Compound & System & Method & Interatomic distance R(H-I) of the incipient bond [Å] & Mayer bond order (MBO) of the H–I bond being formed \\
\hline
TS(TaI5 + SiH4 → Ta(SiH3)I4 + HI, gas-phase silylation) & on the singlet potential energy surface & ωB97X-D3(BJ) & 1.65 & 0.78 \\